When wolframite-type ScTaO4 (uniaxial [010] strain of +1.2%) is calculated with r²SCAN, the volume is 11.8 Å³ per atom.

We ran GGA-PBEsol on Sn3In2Se6 [P-31m] and found that its volume is 26.7 Å³ per atom.

When As2SSe2 [R-3m] is calculated with DFT-LDA (remark: doubtful: the gap is so narrow that the bands may be crossed or inverted), the calculated smallest direct gap is 0.092 eV.

When Co8Fe4GaSi3 [Pm-3m] is calculated with SevenNet-0 (machine-learned potential), the formation energy is -0.37 eV per atom.

When Ga3Al3Sb2PAs3 [Cm] (+3% uniaxial strain along [100], other dimensions held) is calculated with SCAN, the hole mass (harmonic mean over directions) is 0.159 m_e.

When Nb2WMoSe8 [Pmm2] is calculated with GFN1-xTB (tight binding), the volume is 18.5 Å³ per atom.

We ran DD-PBE0 on MgB2GeO6 [R-3] and found that its calculated smallest direct gap is 8.125 eV and its median energy of the optical transitions is 15.77 eV.

When BePb3S4 [I-42m] is calculated with DFT-LDA (remark: doubtful: the gap is so narrow that the bands may be inverted), the electron effective mass is 0.92 electron masses.

We ran r²SCAN on Ag7Co3 [C2/m] and found that its formation energy is 0.16 eV per atom.

We ran HSE06+D3(BJ) on C14H8ClNO2 [P2_12_12_1] (under 3 GPa pressure) and found that its calculated band gap is 2.67 eV.

We ran HSE06+D3 on C7H8N4Te [P2_1] (biaxially strained by -3% in the (010) plane) and found that its longest distance from C to its first shell of neighbours is 1.416 Å.

We ran r²SCAN+D3(BJ) on TiAs2O6F2 [P-3m1] (keeping the TiP2O6F2 lattice) and found that its calculated band gap is 3.18 eV.